First-principles data

Calculations on a complex of a N atom occupying a Se lattice site and an O atom occupying a Se lattice site in 2H-WSe2 (2H polytype, at the measured lattice, charge -1, C3v symmetry, local vibrational mode: the 3rd highest of 5, shared by the defect's N and O) with r2SCAN yield a fraction of the mode's kinetic energy localized on the defect's O atom of 0.56, a fraction of the mode's kinetic energy localized on the defect's N atom of 0.36, a kinetic energy fraction of the mode localised on the largest contributor of the 3 W neighbours at 2.02 Å from the defect N of 0.03, a 2nd largest fractional contribution to the mode kinetic energy among the 3 W neighbours 2.02 Å away from the N of the defect of 0.03, a fraction of the mode's kinetic energy on a W atom 2.02 Å from the defect's N atom (3rd largest fraction among 3 such atoms) of 0.03 and an angle of the mode eigenvector to the crystallographic c axis at the defect's oxygen atom of 0 degrees.

With r2SCAN, we obtain for a complex of an O atom occupying a P lattice site and P on the In site in cubic InP (space group #216) (charge +1, C3v symmetry, local vibrational mode: the 4th highest of 7 found about its light atoms, mostly of atoms other than the defect's O and P, in a phonon gap) (remark: further local modes may be missing) a fraction of the mode's kinetic energy on one P atom 2.27 Å from the defect P (largest among 3 such atoms) of 0.30, a fraction of the mode's kinetic energy on one P atom 2.27 Å from the defect P (2nd largest among 3 such atoms) of 0.28 and a weight in the mode's kinetic energy distribution (KED) of a single P at 2.27 Å from the defect P, 3rd highest of 3 such atoms of 0.28.

Calculations on a F interstitial in cubic In2O3 (charge 0, C1 symmetry, local vibrational mode: the 2nd highest of 2, in a phonon gap) with r2SCAN yield a fraction of the mode's kinetic energy localized on the defect's F atom of 0.17, a fractional contribution to the kinetic energy of the mode from one oxygen atom located 2.26 Å from the defect fluorine of 0.12, a fractional contribution to the kinetic energy of the mode from one oxygen atom located 2.47 Å from the defect fluorine of 0.09, a fractional contribution to the kinetic energy of the mode from one indium atom located 2.17 Å from the defect fluorine of 0.05, a fractional contribution to the kinetic energy of the mode from one indium atom located 2.13 Å from the defect fluorine of 0.04 and a fractional contribution to the kinetic energy of the mode from one oxygen atom located 2.53 Å from the defect fluorine of 0.04.

With r2SCAN, we obtain for a complex of a Li atom occupying a Mg lattice site and a N atom occupying an O lattice site in periclase (MgO) (charge +3, Cs symmetry, local vibrational mode: the 3rd highest of 3, shared by the defect's Li and N) a fraction of the mode's kinetic energy localized on the defect's Li atom of 0.68, a fraction of the mode's kinetic energy localized on the defect's N atom of 0.19 and an angular deviation from ⟨111⟩ of the motion of the lithium atom in the defect of 3 degrees.

With r2SCAN, we obtain for a complex of a substitutional Si dopant and a Li interstitial in diamond-cubic Ge (space group #227) (at the measured lattice, charge +1, C2v symmetry, local vibrational mode: the 2nd highest of 6) a fraction of the mode's kinetic energy localized on the defect's Si atom of 0.72, a fraction of the mode's kinetic energy on a Ge atom 2.41 Å from the defect's Si atom (larger fraction of 2 such atoms) of 0.09, a fraction of the mode's kinetic energy localized on the defect's Li atom of 0.08, a fraction of the mode's kinetic energy on a Ge atom 2.41 Å from the defect's Si atom (smaller fraction of 2 such atoms) of 0.08 and an angular deviation from ⟨110⟩ of the motion of the silicon atom in the defect of 4 degrees.

With r2SCAN, we obtain for vanadium (V, which isn't a vacancy) on Si's site next to interstitial H in 4H-SiC (space group P63mc) (4H polytype, charge -1, nearly C3v symmetry, local vibrational mode: the 3rd highest of 3) a fraction of the mode's kinetic energy localized on the defect's H atom of 0.91 and an angle of the mode eigenvector to the crystallographic c axis at the defect's hydrogen atom of 90 degrees.

With r2SCAN, we obtain for a complex of an Al atom occupying a Ge lattice site and a N atom occupying an O lattice site in α-quartz GeO2 (charge +1, C1 symmetry, local vibrational mode: the 4th highest of 5 found about its light atoms, in a phonon gap) a fraction of the mode's kinetic energy localized on the defect's N atom of 0.33, a fractional contribution to the kinetic energy of the mode from one oxygen atom located 1.34 Å from the defect nitrogen of 0.16, a fractional contribution to the kinetic energy of the mode from one aluminum atom located 1.98 Å from the defect nitrogen of 0.08, a squared amplitude of the normalized mass-weighted eigenvector on a nearby O atom (larger value of 2 such atoms) of 0.07, a mode kinetic energy fraction on the smaller contributor of 2 nearby O atoms of 0.06 and a squared amplitude of the normalized mass-weighted eigenvector on a Ge atom 1.93 Å from the defect N of 0.04.

Calculations on a complex of a N atom occupying an O lattice site and a Zr atom occupying a La lattice site in hexagonal La2O3 (space group #164) (charge -2, at a 6-fold site of O, Cs symmetry, local vibrational mode: the only one, mainly a stretch of Zr-N) with r2SCAN yield a fractional contribution to the kinetic energy of the mode from one oxygen atom located 2.93 Å from the defect nitrogen of 0.33, a fractional contribution to the kinetic energy of the mode from one oxygen atom located 2.94 Å from the defect nitrogen of 0.26, a fraction of the mode's kinetic energy localized on the defect's N atom of 0.26 and an angle of the mode eigenvector to the crystallographic c axis at the defect's nitrogen atom of 34 degrees.

Calculations on interstitial F next to interstitial H in CaF2 (space group Fm-3m) (charge 0, C3v symmetry, local vibrational mode: the 4th highest of 4, mostly of atoms other than the defect's H and F) with r2SCAN (remark: may lie within the host's longitudinal optical band) yield a fraction of the mode's kinetic energy on the highest-share of the 4 F atoms 2.47 Å from the defect's F of 0.10, a fractional contribution to the kinetic energy of the mode from one fluorine atom located 2.40 Å from the defect fluorine of 0.08, a fraction of the mode's kinetic energy on the 2nd-highest of the 4 F atoms 2.47 Å from the defect's F of 0.08, a squared mass-weighted eigenvector weight on an F at 2.47 Å from the defect's F, 3rd largest of the 4 F atoms at that distance of 0.07, a share of the mode's kinetic energy (on an F 2.47 Å from the defect's F, the 4th highest in share of 4 such) of 0.06 and a squared amplitude of the normalized mass-weighted eigenvector on a Ca atom 2.43 Å from the defect H of 0.03.

Calculations on a complex of a B atom occupying a Ga lattice site and a native N interstitial in wurtzite GaN (space group #186) (charge +3, Cs symmetry, local vibrational mode: the 13th highest of 13, in a phonon gap) with r2SCAN yield a kinetic energy distribution (KED) fraction of the mode for N at 1.32 Å from the defect N (higher-share atom of 2) of 0.18, a fractional contribution to the mode kinetic energy from the lesser contributor of 2 nitrogen atoms 1.32 Å from the defect's nitrogen of 0.16, a fractional contribution to the kinetic energy of the mode from one nitrogen atom located 1.46 Å from the defect boron of 0.11, a fractional contribution to the kinetic energy of the mode from one nitrogen atom located 1.45 Å from the defect boron of 0.09 and a fraction of the mode's kinetic energy localized on the defect's B atom of 0.08.

Calculations on a complex of an Ag atom occupying a Cd lattice site and a Na atom occupying a Cd lattice site in zinc blende CdTe (charge 0, Cs symmetry, local vibrational mode: the 4th highest of 4 found about its light atoms, mostly of atoms other than the defect's Na) with r2SCAN (remark: may lie within the host's longitudinal optical band) yield a fraction of the mode's kinetic energy on a Cd atom 3.35 Å from the defect's Na atom (larger fraction of 2 such atoms) of 0.02 and a fraction of the mode's kinetic energy on a Cd atom 3.35 Å from the defect's Na atom (smaller fraction of 2 such atoms) of 0.02.

With r2SCAN, we obtain for a vacancy of O next to interstitial H in α-SnO (space group P4/nmm) (charge +1, Cs but nearly D2d symmetry, local vibrational mode: the 3rd highest of 3) (remark: the H fills the vacancy; less sure, as it changed much in a smaller cell; may lie within the host's longitudinal optical band) a fraction of the mode's kinetic energy localized on the defect's H atom of 0.19, a fractional contribution to the kinetic energy of the mode from one oxygen atom located 2.65 Å from the defect hydrogen of 0.05, a fractional contribution to the kinetic energy of the mode from one oxygen atom located 2.62 Å from the defect hydrogen of 0.05, a fraction of the mode's kinetic energy on an O atom 2.61 Å from the defect's H (larger fraction of 2 such atoms) of 0.04 and a mode kinetic energy fraction on O at 2.61 Å from the defect H atom (lower value of 2 such neighbors) of 0.03.

With r2SCAN, we obtain for a complex of a P atom occupying a Si lattice site and Si on the Hf site in hafnon (HfSiO4) (charge +1, Cs symmetry, local vibrational mode: the 2nd highest of 2) (remark: the structure may be metastable in r2SCAN; may lie within the host's longitudinal optical band) a fraction of the mode's kinetic energy on an O atom 1.51 Å from the defect's P (larger fraction of 2 such atoms) of 0.26, a mode kinetic energy fraction on O at 1.51 Å from the defect P atom (lower value of 2 such neighbors) of 0.26, a fraction of the mode's kinetic energy localized on the defect's P atom of 0.23 and an angle of the mode eigenvector to the crystallographic c axis at the defect's phosphorus atom of 2 degrees.

With r2SCAN, we obtain for a complex of a La vacancy defect and a H interstitial in rhombohedral LaAlO3 (space group #167) (charge -2, C2 symmetry, local vibrational mode: the 2nd highest of 2, a bend or wag of H across its bond to O) a fraction of the mode's kinetic energy localized on the defect's H atom of 0.88, a fractional contribution to the kinetic energy of the mode from one oxygen atom located 0.97 Å from the defect hydrogen of 0.07 and an angle of the mode eigenvector to the crystallographic c axis at the defect's hydrogen atom of 55 degrees.

With r2SCAN, we obtain for a complex of a Li atom occupying a Zn lattice site and a Si atom occupying a Zn lattice site in wurtzite ZnO (space group #186) (charge +1, Cs symmetry, local vibrational mode: the 6th highest of 8 found about its light atoms, in a phonon gap) (remark: further local modes may be missing) a fractional contribution to the kinetic energy of the mode from one oxygen atom located 1.95 Å from the defect lithium of 0.30, a fraction of the mode's kinetic energy localized on the defect's Li atom of 0.14, a fractional contribution to the kinetic energy of the mode from one oxygen atom located 1.93 Å from the defect lithium of 0.11, a mode KE fraction on one nearby Zn of 0.06 and a fractional contribution to the kinetic energy of the mode from one oxygen atom located 1.92 Å from the defect lithium of 0.04.

With r2SCAN, we obtain for a complex of a N atom occupying an O lattice site and a H interstitial in cassiterite (SnO2) (charge 0, Cs symmetry, local vibrational mode: the 3rd highest of 4, a bend or wag of H across its bond to N) a fraction of the mode's kinetic energy localized on the defect's H atom of 0.89, a fraction of the mode's kinetic energy localized on the defect's N atom of 0.10 and an angle of the mode eigenvector to the crystallographic c axis at the defect's hydrogen atom of 0 degrees.

Calculations on a vacancy of Y next to interstitial H in cubic Y2O3 (space group Ia-3) (charge -2, C1 symmetry, local vibrational mode: the 3rd highest of 3 found about its light atoms, a bend or wag of H across its bond to O) with r2SCAN yield a fraction of the mode's kinetic energy localized on the defect's H atom of 0.46, a squared amplitude of the normalized mass-weighted eigenvector on a nearby O atom (larger value of 2 such atoms) of 0.18, a fractional contribution to the kinetic energy of the mode from one oxygen atom located 0.97 Å from the defect hydrogen of 0.06, a mode kinetic energy fraction on the smaller contributor of 2 nearby O atoms of 0.02 and an angular deviation from ⟨100⟩ of the motion of the hydrogen atom in the defect of 24 degrees.

With r2SCAN, we obtain for a complex of a B atom occupying an Al lattice site and an O atom occupying a N lattice site in wurtzite AlN (charge -1, C1 but nearly Cs symmetry, local vibrational mode: the only one, in a phonon gap) a fraction of the mode's kinetic energy localized on the defect's B atom of 0.12, a fractional contribution to the kinetic energy of the mode from one nitrogen atom located 1.69 Å from the defect boron of 0.09, a fraction of the mode's kinetic energy on an N atom 1.67 Å from the defect's B (larger fraction of 2 such atoms) of 0.07, a fraction of the mode's kinetic energy on an Al atom 2.20 Å from the defect's B (larger fraction of 2 such atoms) of 0.06, a mode kinetic energy fraction on N at 1.67 Å from the defect B atom (lower value of 2 such neighbors) of 0.05 and a mode kinetic energy fraction on Al at 2.20 Å from the defect B atom (lower value of 2 such neighbors) of 0.05.

Calculations on C on O's site next to N on O's site in alpha-Al2O3 (space group R-3c) (charge +2, C1 symmetry, local vibrational mode: the 2nd highest of 2) with r2SCAN (remark: may lie within the host's longitudinal optical band) yield a fraction of the mode's kinetic energy localized on the defect's N atom of 0.46, a fraction of the mode's kinetic energy localized on the defect's C atom of 0.18, a fractional contribution to the kinetic energy of the mode from one oxygen atom located 1.53 Å from the defect carbon of 0.09, a fractional contribution to the kinetic energy of the mode from one aluminum atom located 1.92 Å from the defect nitrogen of 0.02 and an angle of the mode eigenvector to the crystallographic c axis at the defect's nitrogen atom of 58 degrees.

Calculations on a complex of a C atom occupying an As lattice site and a H interstitial in CuAu-I ordered InGaAs2 (In and Ga in alternate (001) planes (the real alloy is mostly random), charge 0, Cs symmetry, local vibrational mode: the 3rd highest of 6, a bend or wag of H across its bond to C) with r2SCAN (remark: the structure may be metastable in r2SCAN) yield a fraction of the mode's kinetic energy localized on the defect's H atom of 0.83, a fraction of the mode's kinetic energy localized on the defect's C atom of 0.17 and an angle of the mode eigenvector to the crystallographic c axis at the defect's hydrogen atom of 90 degrees.

Calculations on a vacancy of Hf next to interstitial H in HfO2 (space group Pca21) (charge -1, C1 symmetry, local vibrational mode: the 2nd highest of 3, a bend or wag of H across its bond to O) with r2SCAN yield a fraction of the mode's kinetic energy localized on the defect's H atom of 0.92 and a fractional contribution to the kinetic energy of the mode from one oxygen atom located 0.98 Å from the defect hydrogen of 0.07.

Calculations on a complex of a N atom occupying a P lattice site and an O atom occupying a P lattice site in zinc blende GaP (space group #216) (charge 0, Cs symmetry, local vibrational mode: the highest of 5) with r2SCAN yield a fraction of the mode's kinetic energy localized on the defect's N atom of 0.92, a squared amplitude of the normalized mass-weighted eigenvector on a Ga atom 2.03 Å from the defect N of 0.03 and an angular deviation from ⟨111⟩ of the motion of the nitrogen atom in the defect of 17 degrees.

Calculations on Zn on Cu's site next to interstitial H in Cu2O (space group Pn-3m) (charge 0, C1 but nearly Cs symmetry, local vibrational mode: the highest of 3, mainly a stretch of Zn-H) with r2SCAN (remark: the structure may be metastable in r2SCAN) yield a fraction of the mode's kinetic energy localized on the defect's H atom of 0.98 and an angular deviation from ⟨111⟩ of the motion of the hydrogen atom in the defect of 6 degrees.

With r2SCAN, we obtain for a complex of an Al atom occupying a Hf lattice site and a N atom occupying an O lattice site in HfZrO4 (space group #7) (polar orthorhombic phase, Hf and Zr in alternate (001) planes, charge +3, at a 3-fold site of O, C1 symmetry, local vibrational mode: the highest of 2) a fraction of the mode's kinetic energy localized on the defect's N atom of 0.58, a fractional contribution to the kinetic energy of the mode from one oxygen atom located 1.34 Å from the defect nitrogen of 0.26 and a fractional contribution to the kinetic energy of the mode from one oxygen atom located 1.35 Å from the defect nitrogen of 0.15.

With r2SCAN, we obtain for B on Si's site next to N on O's site in Si2N2O (space group Cmc21) (charge +2, C1 symmetry, local vibrational mode: the 2nd highest of 2) (remark: the ground state's spin is unsure) a fractional contribution to the kinetic energy of the mode from one nitrogen atom located 1.28 Å from the defect nitrogen of 0.44, a fraction of the mode's kinetic energy localized on the defect's N atom of 0.36, a fraction of the mode's kinetic energy localized on the defect's B atom of 0.10 and a fractional contribution to the kinetic energy of the mode from one nitrogen atom located 1.38 Å from the defect boron of 0.07.

With r2SCAN, we obtain for a complex of a N atom occupying an O lattice site and a Sc vacancy defect in bixbyite Sc2O3 (charge 0, C1 symmetry, local vibrational mode: the only one, mainly a stretch of O-N) a fraction of the mode's kinetic energy localized on the defect's N atom of 0.55, a fractional contribution to the kinetic energy of the mode from one oxygen atom located 1.26 Å from the defect nitrogen of 0.45 and an angular deviation from ⟨110⟩ of the motion of the nitrogen atom in the defect of 5 degrees.

With r2SCAN, we obtain for a complex of a B atom occupying a Be lattice site and a H interstitial in wurtzite BeO (charge 0, Cs symmetry, local vibrational mode: the highest of 3, mainly a stretch of B-H) a fraction of the mode's kinetic energy localized on the defect's H atom of 0.94, a fraction of the mode's kinetic energy localized on the defect's B atom of 0.06 and an angle of the mode eigenvector to the crystallographic c axis at the defect's hydrogen atom of 70 degrees.

Calculations on In on Zn's site next to Li on Zn's site in zinc-blende ZnSe (space group F-43m) (charge 0, Cs symmetry, local vibrational mode: the 3rd highest of 3, mainly a stretch of Se-Li) with r2SCAN yield a fraction of the mode's kinetic energy localized on the defect's Li atom of 0.94, a squared amplitude of the normalized mass-weighted eigenvector on a Se atom 2.50 Å from the defect Li of 0.04 and an angular deviation from ⟨111⟩ of the motion of the lithium atom in the defect of 5 degrees.

Calculations on Ca on Zr's site next to N on O's site in monoclinic ZrO2 (space group P21/c) (charge +1, at a 3-fold site of O, C1 symmetry, local vibrational mode: the only one, mainly a stretch of O-N) with r2SCAN yield a fraction of the mode's kinetic energy localized on the defect's N atom of 0.55 and a fractional contribution to the kinetic energy of the mode from one oxygen atom located 1.25 Å from the defect nitrogen of 0.45.

Calculations on a complex of a substitutional N dopant and a substitutional Si dopant in diamond (C) (charge -1, Cs symmetry, local vibrational mode: the highest of 2) with r2SCAN yield a fraction of the mode's kinetic energy localized on the defect's N atom of 0.47, a fraction of the mode's kinetic energy on a C atom 1.38 Å from the defect's N atom (larger fraction of 2 such atoms) of 0.26, a fraction of the mode's kinetic energy on a C atom 1.38 Å from the defect's N atom (smaller fraction of 2 such atoms) of 0.20 and an angular deviation from ⟨110⟩ of the motion of the nitrogen atom in the defect of 4 degrees.

Calculations on a complex of a Si atom occupying an As lattice site and a Ga vacancy defect in zinc blende GaAs (space group #216) (charge -2, C3v symmetry, local vibrational mode: the only one, 2-fold degenerate) with r2SCAN yield a fraction of the mode's kinetic energy localized on the defect's Si atom of 0.78, a kinetic energy fraction of the mode localised on the largest contributor of the 3 Ga neighbours at 2.40 Å from the defect Si of 0.07, a 2nd largest fractional contribution to the mode kinetic energy among the 3 Ga neighbours 2.40 Å away from the Si of the defect of 0.07 and a fraction of the mode's kinetic energy on a Ga atom 2.40 Å from the defect's Si atom (3rd largest fraction among 3 such atoms) of 0.07.

Calculations on a complex of a C atom occupying an As lattice site and a Te atom occupying an As lattice site in cubic AlAs (charge 0, Cs symmetry, local vibrational mode: the highest of 13 found about its light atoms, mainly a stretch of Al-C) with r2SCAN (remark: further local modes may be missing) yield a fraction of the mode's kinetic energy localized on the defect's C atom of 0.82, a fractional contribution to the kinetic energy of the mode from one aluminum atom located 2.00 Å from the defect carbon of 0.13, a fraction of the mode's kinetic energy on an Al atom 2.03 Å from the defect's C (larger fraction of 2 such atoms) of 0.02, a mode kinetic energy fraction on Al at 2.03 Å from the defect C atom (lower value of 2 such neighbors) of 0.02 and an angular deviation from ⟨111⟩ of the motion of the carbon atom in the defect of 20 degrees.